Ga3Te3Y10 (space group P-62m, hexagonal)
functional: DFT (r2SCAN)
small-sphere absorption in water over the 400–700 nm range: 19 μm²/μm³
small-sphere absorption in water over the 700–1350 nm range: 6.2 μm²/μm³